{"formula": "NaSr5Mn6O18 (111) surface", "sg": "No. 36", "xc": "r²SCAN", "surface energy [J/m2]": 1.15}
{"formula": "Nb10Ge7 (10-12) surface", "sg": "No. 162", "xc": "r²SCAN", "surface energy [J/m2]": 1.99}
{"formula": "CaSnTeSe (110) surface", "sg": "No. 123", "xc": "r2SCAN+rVV10", "surface energy [J/m2]": 0.39}
{"formula": "Pt2Ge", "sg": "I4/mmm", "case": "(001) surface", "xc": "r²SCAN", "surface energy [J/m2]": 1.14}
{"formula": "Cu11Sb3", "sg": "Amm2", "case": "(001) surface", "xc": "r²SCAN", "surface energy [J/m2]": 0.76}
{"formula": "NpPt3 (10-13) surface", "sg": "No. 194", "xc": "GGA-PBEsol", "surface energy [J/m2]": 1.69}
{"formula": "Y6Pt7Ag (4-3-11) surface", "sg": "No. 148", "xc": "r²SCAN", "surface energy [J/m2]": 1.22}
{"formula": "La2AlN3", "sg": "C2/c", "case": "(010) surface", "xc": "r²SCAN", "surface energy [J/m2]": 1.04}